First-principles data

Compound & Case & Functional & Mo-F distance (bond that the reaction breaks) [Å] & Mo-F Mayer bond order (bond that the reaction breaks) & Ga-C distance (bond that the reaction breaks) [Å] & Ga-C Mayer bond order (bond that the reaction breaks) & Mo-C distance (bond that the reaction forms) [Å] & Mo-C Mayer bond order (bond that the reaction forms) \\
\hline
product complex for the gas-phase ligand-exchange reaction MoF6 + Ga(CH3)3 → Mo(CH3)F5 + Ga(CH3)2F & singlet & ωB97X-D3(BJ) & 2.07 & 0.49 & 4.36 & 0.00 & 2.13 & 1.10 \\